First-principles data

DFT-PBE run on Sr4MoRuO8 [Cmmm] finished: energy relative to the composition-weighted average of Sr2RuO4 and Sr2MoO4 in their I4/mmm forms = -68.66 meV atom⁻¹